DFT results

r²SCAN predicts that InGa2AlSbAs3 (Cm) has a density ρ of 5.081 g/cc, an average distance from each atom to its closest neighbor of 2.503 angstrom, a lattice parameter along the a axis of 13.82 angstrom, a unit-cell edge length b of 4.171 angstrom, a lattice constant c of 7.227 angstrom and a conventional unit cell angle β of 99.84 degrees.
PBEsol predicts that MnFeCo₆Pt₂Ni₆ (I4̄2m, No. 121) has a density ρ of 11.19 g/cc, an average distance from each atom to its closest neighbor of 2.477 angstrom, a lattice parameter along the a axis of 5.025 angstrom, a lattice constant c of 14.19 angstrom, an average nearest-neighbor distance around Fe (CN = 12) of 2.480 angstrom and an average nearest-neighbor distance around Mn (CN = 12) of 2.489 angstrom.
PBEsol gives Al2InGaTe4 (I222) a density ρ of 5.674 g/cc, an average distance from each atom to its closest neighbor of 2.811 angstrom, a lattice parameter along the a axis of 6.604 angstrom, a unit-cell edge length b of 8.141 angstrom, a lattice constant c of 8.153 angstrom and an average nearest-neighbor distance around In (CN = 4) of 3.359 angstrom.
PBE gives HfZr₃C₃N (Amm2, No. 38) a density ρ of 8.193 g/cc, an average distance from each atom to its closest neighbor of 2.326 angstrom, a lattice parameter along the a axis of 3.301 angstrom, a unit-cell edge length b of 9.334 angstrom, a lattice constant c of 6.606 angstrom and an average nearest-neighbor distance around N (CN = 6) of 2.341 angstrom.
PBE gives CsCrAs₂Te₇ (C2, No. 5) a density ρ of 4.414 g/cc, an average distance from each atom to its closest neighbor of 2.774 angstrom, a lattice parameter along the a axis of 10.59 angstrom, a unit-cell edge length b of 11.20 angstrom, a lattice constant c of 7.861 angstrom and a conventional unit cell angle β of 97.58 degrees.
PBEsol predicts that Y3ScIn2N6 (Pmmm) has a density ρ of 6.503 g/cc, an average distance from each atom to its closest neighbor of 2.346 angstrom, a lattice parameter along the a axis of 3.360 angstrom, a unit-cell edge length b of 4.727 angstrom, a lattice constant c of 10.05 angstrom and an average nearest-neighbor distance around Sc (CN = 6) of 2.315 angstrom.
PBE predicts that Au₃NbSe₂S₂ (Cmm2, No. 35) has a density ρ of 6.824 g/cc, an average distance from each atom to its closest neighbor of 2.460 angstrom, a lattice parameter along the a axis of 8.377 angstrom, a unit-cell edge length b of 8.710 angstrom, a lattice constant c of 6.042 angstrom and an average nearest-neighbor distance around Se (CN = 4) of 2.599 angstrom.
PBE predicts that K₂WBr₆ (Fm3̄m, No. 225) has a density ρ of 4.184 g/cc, an average distance from each atom to its closest neighbor of 2.806 angstrom, a lattice parameter along the a axis of 10.56 angstrom and an average distance from Br to the nearest atom of 2.541 angstrom.
PBEsol predicts that InAlO₃ (Cm, No. 8) has a density ρ of 5.534 g/cc, an average distance from each atom to its closest neighbor of 1.901 angstrom, a lattice parameter along the a axis of 12.01 angstrom, a unit-cell edge length b of 3.099 angstrom, a lattice constant c of 6.395 angstrom and a conventional unit cell angle β of 106.8 degrees.
PBE gives Cs₂NaAgF₆ (I4/mmm, No. 139) a density ρ of 4.452 g/cc, an average distance from each atom to its closest neighbor of 2.280 angstrom, a lattice parameter along the a axis of 6.235 angstrom, a lattice constant c of 9.798 angstrom, an average nearest-neighbor distance around Ag (CN = 4) of 1.964 angstrom and an average nearest-neighbor distance around Na (CN = 4) of 2.345 angstrom.
PBEsol gives CoPtNi6Si8 (Pm) a density ρ of 7.095 g/cc, an average distance from each atom to its closest neighbor of 2.280 angstrom, a lattice parameter along the a axis of 5.161 angstrom, a unit-cell edge length b of 3.349 angstrom, a lattice constant c of 11.25 angstrom and a conventional unit cell angle β of 90.21 degrees.
PBE predicts that ordered Mg₀.₅Zn₀.₅Rh₂O₄ (F4̄3m, No. 216) has a density ρ of 6.525 g/cc, an average distance from each atom to its closest neighbor of 2.038 angstrom, a lattice parameter along the a axis of 8.620 angstrom, an average nearest-neighbor distance around Mg (CN = 4) of 2.024 angstrom and an average nearest-neighbor distance around Zn (CN = 4) of 2.029 angstrom.
r²SCAN predicts that Th₃Rh₃AlGa₂ (Amm2, No. 38) has a density ρ of 10.61 g/cc, an average distance from each atom to its closest neighbor of 2.783 angstrom, a lattice parameter along the a axis of 4.121 angstrom, a unit-cell edge length b of 12.45 angstrom, a lattice constant c of 7.147 angstrom and an average nearest-neighbor distance around Al (CN = 6) of 2.746 angstrom.
r²SCAN gives SnCSi22 (P1) a density ρ of 2.650 g/cc, an average distance from each atom to its closest neighbor of 2.261 angstrom, a lattice parameter along the a axis of 6.594 angstrom, a unit-cell edge length b of 8.520 angstrom, a lattice constant c of 9.334 angstrom and an average nearest-neighbor distance around Sn (CN = 4) of 2.537 angstrom.
r²SCAN predicts that ordered Cd₀.₅Mg₀.₅Se₀.₃₇₅Te₀.₆₂₅ (Pm, No. 6) has a density ρ of 4.654 g/cc, an average distance from each atom to its closest neighbor of 2.686 angstrom, a lattice parameter along the a axis of 7.732 angstrom, a unit-cell edge length b of 4.489 angstrom, a lattice constant c of 14.85 angstrom and a conventional unit cell angle β of 100.2 degrees.
PBEsol gives CaCu5-type LaCu₅ a density ρ of 8.261 g/cc, an average distance from each atom to its closest neighbor of 2.584 angstrom, a lattice parameter along the a axis of 5.105 angstrom, a lattice constant c of 4.067 angstrom and an average nearest-neighbor distance around Cu (CN = 6) of 2.520 angstrom. When it is measured, a = 5.17, c = 4.12 Å (Zn5Ca type).
r²SCAN gives ZrScAg6 (P-6m2) a density ρ of 8.792 g/cc, an average distance from each atom to its closest neighbor of 2.933 angstrom, a lattice parameter along the a axis of 5.995 angstrom, a lattice constant c of 4.754 angstrom and an average nearest-neighbor distance around Ag (CN = 12) of 2.966 angstrom.
PBE predicts that luzonite-type In₀.₂₅Ga₀.₇₅P (P4̄3m, No. 215) has a density ρ of 4.189 g/cc, an average distance from each atom to its closest neighbor of 2.419 angstrom, a lattice parameter along the a axis of 5.620 angstrom, an average nearest-neighbor distance around In (CN = 4) of 2.531 angstrom and an average nearest-neighbor distance around Ga (CN = 4) of 2.403 angstrom.
PBE gives ordered Sn₀.₅Si₀.₅HfO₄ (P1̄, No. 2) a density ρ of 7.681 g/cc, an average distance from each atom to its closest neighbor of 1.921 angstrom, a lattice parameter along the a axis of 4.734 angstrom, a unit-cell edge length b of 5.565 angstrom, a lattice constant c of 5.590 angstrom and an average nearest-neighbor distance around Si (CN = 6) of 1.846 angstrom.
PBEsol gives Sr₄Hf₃NbO₁₂ (P1̄, No. 2) a density ρ of 7.313 g/cc, an average distance from each atom to its closest neighbor of 2.142 angstrom, a lattice parameter along the a axis of 5.727 angstrom, a unit-cell edge length b of 5.740 angstrom, a lattice constant c of 8.088 angstrom and an average nearest-neighbor distance around Hf (CN = 6) of 2.069 angstrom.
PBE predicts that Bi₂SnGeO₇ (Imma, No. 74) has a density ρ of 8.229 g/cc, an average distance from each atom to its closest neighbor of 2.067 angstrom, a lattice parameter along the a axis of 7.437 angstrom, a unit-cell edge length b of 7.441 angstrom, a lattice constant c of 10.52 angstrom and an average nearest-neighbor distance around Sn (CN = 6) of 2.095 angstrom.
PBE predicts that In3Al3P3SbAs2 (P31m) has a density ρ of 4.243 g/cc, an average distance from each atom to its closest neighbor of 2.526 angstrom, a lattice parameter along the a axis of 7.193 angstrom, a lattice constant c of 6.899 angstrom, an average nearest-neighbor distance around As (CN = 4) of 2.564 angstrom and an average nearest-neighbor distance around Sb (CN = 4) of 2.722 angstrom.
PBEsol predicts that tetragonal germanium disulfide (I4̄2d, No. 122) has a density ρ of 3.242 g/cc, an average distance from each atom to its closest neighbor of 2.229 angstrom, a lattice parameter along the a axis of 5.576 angstrom, a lattice constant c of 9.011 angstrom and an average nearest-neighbor distance around S (CN = 2) of 2.229 angstrom. Measurements on GeS2 (I-42d) find a = 5.48, c = 9.14 Å (II). Measurements on GeS2 (orthorhombic, Fdd2) find a density of 3.01 g/cm³ (298 K).
PBE predicts that ordered Si₀.₅Ge₀.₅C (P4̄m2, No. 115) has a density ρ of 4.574 g/cc, an average distance from each atom to its closest neighbor of 1.927 angstrom, an average nearest-neighbor distance around Si (CN = 4) of 1.908 angstrom and an average nearest-neighbor distance around Ge (CN = 4) of 1.982 angstrom.
PBE predicts that GaAl5As3P3 (Pmm2) has a density ρ of 3.260 g/cc, an average distance from each atom to its closest neighbor of 2.417 angstrom, a lattice parameter along the a axis of 3.975 angstrom, a unit-cell edge length b of 11.92 angstrom, a lattice constant c of 5.613 angstrom and an average nearest-neighbor distance around As (CN = 4) of 2.463 angstrom.
PBEsol predicts that ordered Mg₀.₂₅Cd₀.₂₅Zn₀.₅O (I4/mmm, No. 139) has a density ρ of 6.490 g/cc, an average distance from each atom to its closest neighbor of 2.130 angstrom, a lattice parameter along the a axis of 4.405 angstrom, a lattice constant c of 8.743 angstrom, an average nearest-neighbor distance around Mg (CN = 6) of 2.145 angstrom and an average nearest-neighbor distance around Cd (CN = 6) of 2.248 angstrom.
PBEsol predicts that ordered Cs₀.₇₅Rb₀.₂₅H (Pm3̄m, No. 221) has a density ρ of 3.425 g/cc, an average distance from each atom to its closest neighbor of 3.093 angstrom, a lattice parameter along the a axis of 6.186 angstrom, an average nearest-neighbor distance around Rb (CN = 6) of 3.093 angstrom and an average nearest-neighbor distance around Cs (CN = 6) of 3.093 angstrom.
PBE predicts that ordered In₂Si₁.₅Ge₀.₅O₇ (R3̄m, No. 166) has a density ρ of 6.249 g/cc, an average distance from each atom to its closest neighbor of 1.897 angstrom, a lattice parameter along the a axis of 6.724 angstrom, a lattice constant c of 17.11 angstrom, an average nearest-neighbor distance around Ge (CN = 6) of 1.930 angstrom and an average nearest-neighbor distance around Si (CN = 6) of 1.815 angstrom.
r²SCAN predicts that Hf₂ZrC₃ (C2/m, No. 12) has a density ρ of 10.59 g/cc, an average distance from each atom to its closest neighbor of 2.320 angstrom, a lattice parameter along the a axis of 10.93 angstrom, a unit-cell edge length b of 3.296 angstrom, a lattice constant c of 9.320 angstrom and a conventional unit cell angle β of 115.2 degrees.
PBE predicts that In₃Ga₂AlP₆ (Pm, No. 6) has a density ρ of 4.102 g/cc, an average distance from each atom to its closest neighbor of 2.445 angstrom, a lattice parameter along the a axis of 7.030 angstrom, a unit-cell edge length b of 4.044 angstrom, a lattice constant c of 9.921 angstrom and a conventional unit cell angle β of 90.35 degrees.
PBEsol predicts that HfZrO4 (Pc) has a density ρ of 8.306 g/cc, an average distance from each atom to its closest neighbor of 2.062 angstrom, a lattice parameter along the a axis of 5.056 angstrom, a unit-cell edge length b of 5.033 angstrom, a lattice constant c of 5.243 angstrom and a conventional unit cell angle β of 90.14 degrees.
PBEsol gives ordered Si₀.₅Ge₂.₅N₄ (I4̄, No. 82) a density ρ of 5.426 g/cc, an average distance from each atom to its closest neighbor of 1.807 angstrom, a lattice parameter along the a axis of 6.773 angstrom, a lattice constant c of 6.715 angstrom, an average nearest-neighbor distance around Ge (CN = 4) of 1.847 angstrom and an average nearest-neighbor distance around Si (CN = 4) of 1.756 angstrom.